When the gas-phase ion-pair formation e⁻ + Mg(OEt)2 → Mg(OEt)⁻ + OEt⁺ (rearranged) + e⁻ is calculated with r2SCAN-D4//ωB97X-D3(BJ) (remark: not checked against measurements), the 0 K thermochemical limit for the reaction is 9.06 eV.
We ran ωB97M-V//ωB97X-D3(BJ) on the gas-phase dissociative electron attachment e⁻ + HfCp2(OH) → HfCp(OH) + Cp⁻ (remark: not checked against measurements; spin-contaminated) and found that its 0 K thermochemical limit for the reaction is 2.54 eV.
When the gas-phase electron-impact dissociative ionization SOCl + e⁻ → Cl⁺ + SO + 2e⁻ is calculated with PBE0-D3(BJ)//ωB97X-D3(BJ) (remark: not checked against measurements), the 0 K thermochemical limit for the reaction is 15.41 eV.
We ran B2GP-PLYP-D3(BJ)//ωB97X-D3(BJ) on the gas-phase dissociative ionization e⁻ + PGMEA → CH3CHOC(O)CH3 + CH2OMe⁺ + 2 e⁻ (parent molecule: 1-methoxy-2-propyl acetate) (remark: this method's mean absolute error is over its lab check's limit) and found that its 0 K thermochemical limit for the reaction is 10.44 eV.